Computed values

formula	case	theory	remark	result
clean m-HfO₂(1̄11)	As atom (bonded to 3 H, and to Hf of the surface) of intact adsorbed AsH3, coverage = 0.76/nm2	r²SCAN+rVV10	-	distance from As to its nearest bonded H neighbour 1.50 Å; longest As–H bond length 1.51 Å; As–Hf bond length to the surface 2.97 Å; height above the topmost non-hydrogen atom of the adsorbate-free surface 1.7 Å
pristine In₀.₅Ga₀.₅As (110) facet	As atom (bonded to 3 H, and to Ga of the surface) of intact adsorbed AsH3, coverage = 0.69/nm2	r²SCAN+rVV10	the alloy is an ordered stand-in	distance from As to its nearest bonded H neighbour 1.50 Å; longest As–H bond length 1.51 Å; As–Ga bond length to the surface 2.64 Å; height above the topmost non-hydrogen atom of the adsorbate-free surface 1.6 Å